Simulation summary

When Sr on the Sc site (Sr_Sc) in bixbyite scandium oxide (on the 8a site with 6 O neighbours at a mean 2.12 Å) is calculated with r²SCAN, the N_unpaired (q = +1) is 0.0.
We ran r²SCAN on Rh on Hf's site in HfZrO4 [Cmmm] (remark: the spin is unsure) and found that its N_unpaired (q = +2) is 3, its N_unpaired (q = +1) is 2, its N_unpaired (q = 0) is 1, its N_unpaired (q = -1) is 0.0, its N_unpaired (q = -2) is 1 and its N_unpaired (q = -3) is 2.